First-principles data

Compound & Functional & Remark & Migration energy of the Cl–vacancy pair on Cu sites along [310] [eV] & Migration energy of the Cl–vacancy pair on Cu sites along [-130] [eV] \\
\hline
Cl transport along the Σ5 (001) twist grain boundary in fcc Cu & DFT (r2SCAN) & this method missed its lab check & 0.92 & 0.92 \\